Calculated properties

When BeMo2N4 [P63/mmc] is calculated with DFT-r2SCAN (remark: the magnetic order is undecided), the largest atomic moment is 0.17 μB, the magnetisation is 0.08 T and the size of the spin polarisation at Fermi level is 33 %.